{"compound": "Si(001)-2×1 with all other surface sites capped by H", "system": "band of the bend of GeH bonded to Ge and two Si (2 modes per cell) at the reacting site after the step SiH3CH3(g) → SiH2CH3* + H* (at the two atoms of one dimer (bare Ge and bare Ge)), cell covering 2.4 square nanometres", "method": "r²SCAN+rVV10", "remark": "not checked against measurements; this method's intensities are noisy on Si and Ge, and weak ones by twofold or more; the product may have lower forms", "IR intensity per cell from the dynamic dipole normal to the surface [km/mol]": 0.6}
{"compound": "α-cristobalite SiO2(101) with 4.9 single silanols per nm²", "system": "band of the C-H stretch of CH bonded to two C and Hf (5 modes per cell) at the reacting site before the step O-Hf(C5H5)(NMe2)2* → O-HfH(C5H5)(NMe2)* + MeN=CH2 (earlier: HfCp(NMe2)3 binds at O-H and loses NMe2 as HNMe2), 1.6 nm² cell", "method": "rev-vdW-DF2", "remark": "not checked against measurements", "IR intensity per cell from the dynamic dipole normal to the surface [km/mol]": 4.7}